r2SCAN ΔSCF on r2SCAN+rVV10 geometries predicts that a C atom (in C8H10O2Ru; bonded to 2 H, C and Ru; one of 2 alike) of the adsorbed product of the step Ru(dmbd)(CO)3 → Ru(dmbd)(CO)2* + CO* (dmbd = 2,3-dimethylbutadiene) on pristine W(110) (0.88 nm⁻² coverage) (remark: not checked against measurements; the product may have lower forms; a charge-transfer final state, so the main line may lie higher) has a core-level C 1s binding-energy shift (relative to C bonded to 2 H, C and Ru in gaseous Ru(dmbd)(CO)3, after adding the adsorbate-free surface's work function) of -1.22 eV.
r2SCAN-D4//ωB97X-D3(BJ) gives the gas-phase abstraction Ru(cymene)(chd) + OH → Ru(cyclo[CH2CHCHCHCHCH])(cymene) + H2O (chd: 1,3-cyclohexadiene, cymene: p-cymene) (remark: the same calculation in ωB97M-V missed its lab check on transition metals' reaction enthalpies) an enthalpy of reaction at 298 K of -134.5 kJ/mol.
r2SCAN molecular dynamics predicts that one impact of a neutral 25 eV Ar atom on silanol-bearing α-cristobalite SiO<sub>2</sub>(101) (4.9 single SiOH/nm²) (incident along the normal, aimed at a point 0.1 Å from the highest Si atom, on a line that passes 0.87 Å from O at the top and 1.68 Å from H 0.1 Å above the top, slab at 0 K, depths below the host's highest atom, negative above it) (remark: the total energy wasn't well conserved; one trajectory, not a mean) has a kinetic energy of the substrate at t = 60.8 fs of 8.77 eV, a kinetic energy of the substrate at t = 100.4 fs of 8.20 eV, a kinetic energy of the substrate at t = 139.4 fs of 9.83 eV, a kinetic energy of the substrate at t = 178.4 fs of 7.79 eV, a kinetic energy of the substrate at t = 217 fs of 7.64 eV and a kinetic energy of the substrate at t = 257.1 fs of 6.99 eV.
ωB97M-V//ωB97X-D3(BJ) predicts that the gas-phase protolysis RhCl(CO)2 + PH3 → Rh(PH2)(CO)2 + HCl (remark: this method missed its lab check on transition metals' reaction enthalpies) has an enthalpy of reaction at 298 K of 45.7 kJ/mol, a ΔG<sub>rxn</sub> (100 °C, 1 bar) of 47.0 kJ/mol, a ΔG<sub>rxn</sub> (200 °C, 1 bar) of 47.2 kJ/mol, a ΔG<sub>rxn</sub> (300 °C, 1 bar) of 47.2 kJ/mol and a ΔG<sub>rxn</sub> (400 °C, 1 bar) of 47.1 kJ/mol.
hybrid DFT (HSE06) predicts that a carbon monovacancy complexed with a vanadium-for-silicon substitution in 4H-SiC (4H polytype, charge +2, spin 1/2, on the hexagonal site of C and the quasi-cubic site of Si, about Cs symmetry, nucleus: Si with 4 C at 1.88 to 1.91 Å, 3.31 Å from the atom with the most spin) (remark: the isotropic part lacks core polarization) has a ²⁹Si principal hyperfine coupling constant (smallest in magnitude) of -24.4 MHz, an intermediate-magnitude principal value of the ²⁹Si hyperfine tensor of -24.6 MHz and a ²⁹Si principal hyperfine coupling constant of largest magnitude of -30.7 MHz.
r2SCAN ΔSCF predicts that an O atom (of a hydroxyl; neighbours In at 2.14 Å (which has 5 O), In at 2.37 Å (6 O), In at 2.43 Å (5 O); H at 0.986 Å; 0.99 Å from the defect) at interstitial H (charge +1; as a hydroxyl; nearest metals In at 2.5 Å, In at 2.6 Å, In at 2.8 Å, In at 2.9 Å and Ga at 3.1 Å) in amorphous phase of In-Ga-Zn-O with 2:3:1 cation stoichiometry (remark: a learned potential made the glass; without the cell's charged background, about 0.2 eV higher per unit of positive charge) has an E<sub>B</sub>(O 1s) − ⟨E<sub>B</sub>(O 1s, defect-free film)⟩ of 1.47 eV.
PBEsol ΔSCF on r2SCAN geometries gives a nitrogen-for-oxygen substitution complexed with a germanium-for-zirconium substitution (N<sub>O</sub>–Ge<sub>Zr</sub>) in monoclinic ZrO<sub>2</sub> (P2<sub>1</sub>/c) (charge +3, on the O site with 3 Zr at 2.05 to 2.16 Å, atom: Ge with 4 O at 1.82 to 1.90 Å and 1 N at 1.89 Å, part of the defect) (remark: such values missed their lab check) a Ge 2p core-level shift with respect to Ge_Zr in the 0 charge state of 0.66 eV.
LAK with a full core hole on r2SCAN geometries predicts that an O atom (neighbours Ga at 1.89 Å (which has 5 O), Ga at 1.89 Å (5 O), In at 2.17 Å (6 O)) in a-InGaO (In:Ga = 1:1) (pristine, quenched model 8, 1 eV broadening, energies calibrated against the measured ZnO peak) (remark: such values missed their lab check; a learned potential made the glass) has an oxygen K-edge XAS onset (0.25 Mb cross-section threshold) of 531.77 eV, an O K-edge XAS centroid (528–548 eV) of 538.91 eV, an energy of the 1st of 3 peaks in the oxygen K-edge X-ray absorption spectrum of 533.4 eV, a position of the 2nd of 3 oxygen K-edge absorption peaks of 536.9 eV and an oxygen K-edge NEXAFS peak position (3rd peak out of 3) of 541.3 eV.
hybrid DFT (HSE06) predicts that a nitrogen interstitial complexed with a silicon-for-aluminum substitution (N<sub>i</sub>–Si<sub>Al</sub>) in AlN (charge -1, spin 1/2, about C1 symmetry, nucleus: N with 1 N at 1.47 Å, 1 Si at 1.71 Å and 3 Al at 2.00 to 2.22 Å, part of the defect, 1.71 Å from the atom with the most spin) (remark: this charge is never the stable one) has a ¹⁴N A-tensor eigenvalue of smallest magnitude of 0.03 MHz, an intermediate-magnitude principal value of the ¹⁴N hyperfine tensor of 0.16 MHz, a largest-magnitude principal component of the nitrogen-14 hyperfine interaction of 0.51 MHz and a core contribution to A<sub>iso</sub>(¹⁴N) of 0.05 MHz.
r2SCAN+rVV10 predicts that ilmenite RbNbO<sub>3</sub> (zero applied stress) (remark: not checked against measurements; the perovskite cell is probably only metastable; the ilmenite-type cell's phonons weren't tested) has an energy difference ΔE relative to the perovskite structure of 16.1 meV per formula unit.
a mean-field microkinetic model on optB88-vdW//rev-vdW-DF2 (worse than guessing on published processes) gives thermal HfSi ALD on Si-terminated HfSi(210) (b < c < a) using a HfCl<sub>4</sub>/SiH<sub>2</sub>Cl<sub>2</sub> pulse sequence (doses: 10 Pa for 2 s then 100 Pa for 10 s, with 5 s purges) (remark: this model missed its lab check; some by-products' volatility is assumed; no growth of HfSi; that may be false, as this functional puts deposition too far uphill) a net growth per cycle of hafnium at a deposition temperature of 400 °C of 0.00 atoms/nm² and a net growth per cycle of silicon at a deposition temperature of 400 °C of 0.00 atoms/nm².
ωB97M-V/SMD//B3LYP-D4 gives the conversion of H<sub>3</sub>PO<sub>4</sub> and Si(SiH<sub>3</sub>)(OSiH<sub>3</sub>)<sub>3</sub> to Si(SiH<sub>3</sub>)(OSiH<sub>3</sub>)<sub>2</sub>(OP(O)(OH)<sub>2</sub>) and SiH<sub>3</sub>(OH) in aqueous medium (pure water as a continuum only, non-dissociated solutes at 1 mol/L) (remark: checked against only a few measurements) a ΔG<sub>rxn</sub> at 25 °C of 13.0 kJ/mol and a reaction electronic energy of -0.5 kJ/mol.
PBEsol (partly with r2SCAN force constants) + T-matrix and Boltzmann transport gives nickel in an interstitial position (Ni<sub>i</sub>) in β-Ga<sub>2</sub>O<sub>3</sub> (+2 charge state with 2 unpaired electrons, scattering of phonons by free carriers excluded, 1×10^20 cm^-3 defects, axes labelled so that b < c < a) (remark: the same calculation in r2SCAN missed its lab check on dopants that give free carriers; the defect's scattering is probably a little low; leaves out scattering by the defect's spin or reorientation) a lattice thermal conductivity κ<sub>lat</sub> in the [100] direction at 300 K of 9.92 W/m-K, a phonon thermal conductivity in the b direction at 300 K of 15.5 W/m-K and a lattice contribution to the thermal conductivity normal to both the a and b axes at 300 K of 13.0 W/m-K.
harmonic transition-state theory on optB88-vdW//rev-vdW-DF2 gives the reaction of adsorbed 1-dimethylamino-2-propoxide with HCOOH* to form adsorbed 1-dimethylamino-2-propanol and HCOO* on Ni(111) (Hdmap: 1-dimethylamino-2-propanol, dmap: 1-dimethylamino-2-propoxide) (remark: the same calculation in rev-vdW-DF2 missed its lab check on barriers; no saddle was found on the path) a 200 °C forward rate constant per site at unit coverages, log10(k/s⁻¹) of 8.4, a 300 °C forward rate constant per site at unit coverages, log10(k/s⁻¹) of 9.2, a 400 °C forward rate constant per site at unit coverages, log10(k/s⁻¹) of 9.8 and a log10(k<sub>rev</sub>/s⁻¹) at 300 °C, per site at unit coverages of 9.4.
DFT (LDA) gives polar orthorhombic HfO<sub>2</sub> (space group 29) with cation-site Li at 6.25% and compensating O vacancies on 4.69% of the O sublattice (mechanically free, single Hf<sub>30</sub>Li<sub>2</sub>O<sub>61</sub> SQS, monodomain, long axis as 1, polarization as 3, sign of P taken from the fluorite reference) (remark: not checked against measurements) a second-order elastic constant C11 of 328 GPa, a second-order elastic constant C22 of 387 GPa, a second-order elastic constant C33 of 399 GPa, a second-order elastic constant C23 of 135 GPa, a second-order elastic constant C13 of 112 GPa and a second-order elastic constant C12 of 141 GPa.
PBEsol on HSE06 geometries predicts that a gallium monovacancy complexed with a tellurium-for-phosphorus substitution (V<sub>Ga</sub>–Te<sub>P</sub>) in GaP (charge +1, spin 3/2, about C3v symmetry, nucleus: Ga with 4 P at 2.35 to 2.37 Å, 2.36 Å from the atom with the most spin, mean of 3 alike) (remark: the ground state is unsure; not a gapped ground state in this method; the isotropic part lacks core polarization) has an isotropic hyperfine parameter a(⁶⁹Ga) of -7.33 MHz and an anisotropic part (A∥ − a<sub>iso</sub>)/2 of the ⁶⁹Ga hyperfine interaction of 1.55 MHz.
PW6B95-D3(BJ)//ωB97X-D3(BJ) gives the abstraction IrH(PF<sub>3</sub>)<sub>4</sub>(g) + CH<sub>3</sub>(g) → Ir(PF<sub>3</sub>)<sub>4</sub>(g) + CH<sub>4</sub>(g) (remark: the same calculation in ωB97M-V missed its lab check on activation energies; strong spin-orbit coupling is left out) an enthalpy of activation at 298 K (doublet pathway, from separated reactants) of -6.4 kJ/mol.
ωB97X-D3(BJ) predicts that the gas-phase protolysis Ti(N(CH3)2)3Cp + HCOOH → Ti(N(CH3)2)3(HCOO) + CpH has an entropy of reaction at 298 K and 1 bar of 19.9 J/(mol K) and a ΔZPE_rxn of -5.4 kJ/mol.
r2SCAN-D4/SMD//B3LYP-D4 gives the aqueous cleavage of the Si-N bond of Si(OSi(OH)3)(OH)2-NHSiH3 (a cluster model of nitride with silica on it) by F⁻ with NH4⁺ (3 extra explicit H2O, [preassociated etchant] = 1 M, associative mechanism) (remark: this method missed its lab check) a product-complex free energy at 25 °C, referenced to the free reactants of -26.8 kJ/mol.
hybrid DFT (HSE06) gives interstitial H in amorphous In-Ga-Sn-O with an In:Ga:Sn atomic ratio of 1:1:1 (remark: a learned potential made the glass; not checked against measurements; the RPA puts such levels lower in energy; some of its traps are shallow in r2SCAN, and may ionise in a larger cell) a transition energy E(+1/-1), standard deviation over sites of 0.24 eV and a standard deviation of the (+1/-1) charge transition level over sites, after any downhill hop in each charge state of 0.24 eV.
optB88-vdW on rev-vdW-DF2 geometries gives an ordered monolayer of the carboxylic acid C7H6O2 (R-COOH → RCOO* + ½ H2, R = phenyl) on pristine Pt(111) (molecules packed at 4.28 per nm², 2 to a cell) (remark: not checked against measurements) a monolayer formation energy per molecule from the uncoated substrate and the vapor (negative values favorable) of -0.77 eV.
PBEsol ΔSCF on r2SCAN geometries predicts that an oxygen divacancy (V<sub>O</sub>–V<sub>O</sub>) in cubic Y<sub>2</sub>O<sub>3</sub> (Ia-3) (charge 0, atom: Y with 4 O at 2.26 to 2.29 Å, 2.3 Å from the defect) (remark: such values missed their lab check, which had only other elements) has an Y 3d binding energy shift with respect to the corresponding site in the pristine bulk of -0.66 eV and an Y 3d core-level shift with respect to the site-averaged pristine bulk value of -0.68 eV.
DFT (r2SCAN) gives Ga-doped wurtzite CdS (P6₃mc) with 6.25% of the Cd sites replaced by Ga (1.2×10²¹ cm⁻³) (neutral dopants in a periodic supercell, lattice constants fixed at the undoped r2SCAN+rVV10 values, without SOC) (remark: the same calculation in HSE06 missed its lab check; the Fermi level is uncertain) a Fermi level relative to the valence band maximum of 2.746 eV and an optical band gap widening of 1.313 eV.
LAK on r2SCAN geometries predicts that an O atom (bonded to 2 In and 2 Zn at 1.91 to 2.33 Å) in amorphous phase of In-Ga-Zn-O with 2:1:1 cation stoichiometry (sample 8, generated by quenching, no defect introduced) (remark: such values missed their lab check; a learned potential made the glass) has a C_Q (e²qQ/h) of ¹⁷O of 3.04 MHz.
r2SCAN with semicore states predicts that a Zn atom (bonded to 4 O at 1.93 to 2.07 Å) in a-InZnO (In:Zn = 1:3) (sample 5, generated by quenching, no defect introduced) (remark: such values missed their lab check; a learned potential made the glass) has an electric quadrupole interaction constant C_Q(⁶⁷Zn) of 22.2 MHz.
CCSD(T) with measured sublimation enthalpies and rev-vdW-DF2's formation energy of the solid predicts that the overall reaction 5 Ti[N(CH<sub>3</sub>)<sub>2</sub>]4(g) + 3 Si<sub>2</sub>H<sub>6</sub>(g) → Ti<sub>5</sub>Si<sub>3</sub>(s) + 20 CH<sub>3</sub>NCH<sub>2</sub>(g) + 13 H<sub>2</sub>(g) + 3 SiH<sub>4</sub>(g) has an enthalpy of reaction at 298 K of 22.31 eV.
rev-vdW-DF2//r2SCAN+rVV10 predicts that the reaction Sn* + 4 F* + 4 NH3(g) → Sn vacancy + Sn(NH2)4(g) + 4 HF(g) at a top Sn atom (originally bonded to 6 F) on SnF<sub>4</sub>(001) facet (simulation cell with a 1.65 nm² cross-section parallel to the surface) (remark: r2SCAN+rVV10 missed its lab check on which materials etch) has an overall reaction energy per atom removed of 5.36 eV.
r2SCAN on HSE06 geometries predicts that Re on Ga's site in wurtzite GaN (P63mc) (charge +1, spin 1/2, about Cs symmetry, nucleus: Ga with 4 N at 1.93 to 1.97 Å, 3.15 Å from the atom with the most spin) (remark: the sign means little, as η is near 1) has a C<sub>Q</sub>(⁶⁹Ga) of 9.38 MHz.
HSEsol predicts that Hf on La's site next to interstitial O in hexagonal La2O3 (P-3m1) (in its lowest form at each charge) (remark: not checked against measurements) has a lowest principal elastic dipole moment at charge -1 and E<sub>F</sub> = E<sub>v</sub> (positive sign: defect expands the lattice) of 0.1 eV, a middle of the three eigenvalues of the elastic dipole P, charge state q = -1, Fermi level pinned at the VBM, P > 0 for expansion of 0.1 eV and a P<sub>max</sub>(q = -1, E<sub>F</sub> = E<sub>VBM</sub>), largest eigenvalue of the elastic dipole tensor (positive = expansion) of 8.5 eV.
rev-vdW-DF2 predicts that the reaction Hhfac* → hfac* + H* on Al/Cu-terminated θ-CuAl2(101) (Hhfac: hexafluoroacetylacetone (enol), hfac: hexafluoroacetylacetonate) (remark: the surface itself rearranges) has a length of the breaking O-H bond in the transition state of 1.41 Å, a ν‡ (magnitude of the imaginary frequency, fixed slab) of 1192 cm^-1, a net charge on the adsorbate at the saddle point (Bader partitioning) of -2.23 e and a ΔE<sub>ZPE</sub>‡ for the forward reaction of -0.19 eV.
r2SCAN + one-dimensional multiphonon theory with HSE06 coupling gives hydrogen in an interstitial position complexed with a carbon-for-nitrogen substitution (H<sub>i</sub>–C<sub>N</sub>) in β-Si<sub>3</sub>N<sub>4</sub> (N site, CN = 3 (Si), d<sub>avg</sub> = 1.74 Å, M = 1 μB (q = -1), 0 μB (q = -2), metastable at q = -2) (remark: one charge is never the lowest (negative U); the pair isn't bound at some charges; such values missed their lab check badly, and real capture can be far faster) a σ<sub>n</sub>(T = 300 K) for direct multiphonon capture of an electron at a defect of charge -1 of 6.4e-23 cm².
harmonic transition-state theory on r2SCAN+rVV10//rev-vdW-DF2 predicts that the decomposition of adsorbed Ni(CH<sub>3</sub>N(CH<sub>2</sub>)CH<sub>2</sub>CH<sub>2</sub>N(CH<sub>3</sub>)CH<sub>3</sub>)Cl<sub>2</sub> into adsorbed NiCl<sub>2</sub> and adsorbed CH<sub>3</sub>N(CH<sub>2</sub>)CH<sub>2</sub>CH<sub>2</sub>N(CH<sub>3</sub>)CH<sub>3</sub> on the Al-terminated (10-11) surface of Ni<sub>2</sub>Al<sub>3</sub> (remark: the same calculation in rev-vdW-DF2 missed its lab check on barriers) has a log10(k<sub>1</sub>/s⁻¹), forward step, T = 200 °C of 6.4, a log10(k<sub>1</sub>/s⁻¹), forward step, T = 300 °C of 7.6, a log10(k<sub>1</sub>/s⁻¹), forward step, T = 400 °C of 8.4 and a log10(k<sub>rev</sub>/s⁻¹) at 300 °C, per site at unit coverages of 3.3.